Computed values

GaAlN2 [Cm], neutral Al_i, 36-atom cell by LDA (remark: doubtful) → total magnetic moment per cell 0.002 μ_B, highest spin magnetic moment among all atomic sites 0.000 μ_B